Calculated properties

* amorphous In-Ga-Zn oxide (In:Ga:Zn = 10:1:1), H atom (of a hydroxyl; nearest O at 0.986 and 1.72 Å; its O has In at 2.17 Å (which has 6 O), In at 2.27 Å (5 O), Zn at 2.34 Å (5 O)) at interstitial H (charge -1; as a hydroxyl; nearest metals Ga at 2.4 Å, In at 2.6 Å, In at 2.7 Å, In at 2.7 Å and In at 3.2 Å): r2SCAN meta-GGA (remark: such values missed their lab check, which had only other elements; a learned potential made the glass; metals trap two of the electrons, and in HSE06 such forms are almost never as stable as charge +1; includes a lasting rearrangement of the glass) quadrupole coupling C_Q of ²H 0.221 MHz, field-gradient asymmetry η 0.02
* interstitial H in amorphous In-W oxide (In:W = 5:1), 165-atom sample no. 6: DD-PBE0 (remark: a learned potential made the glass; not checked against measurements) transition level below conduction band (+1/-1, between each charge's most stable site, counting only the hydride at -1) -0.38 eV, transition level below conduction band (+1/-1, between each charge's most stable site) -0.06 eV
* bare w-ZnO(10-10), ordered monolayer of the phosphonic acid C12H27O3P (R-PO(OH)2 → RPO3H* + H*, R = dodecyl, H* on a surface anion): BEEF-vdW on rev-vdW-DF2 geometries (remark: not checked against measurements; a small difference, which magnifies errors) reaction energy per added molecule (on going from 2.39 to 2.98 per nm², negative if favourable) -3.9 eV
* bare Ru(0001) surface, band of the C-O stretch of CO bonded to Ni (one mode per cell) at the reacting site after the step Ni(CO)4 → Ni(CO)3* + CO*, computational cell 1.0 nm² in area: DFT (PBEsol) (remark: such values missed their lab check in r2SCAN+rVV10; the product may have lower forms) harmonic wavenumber 2074 cm-1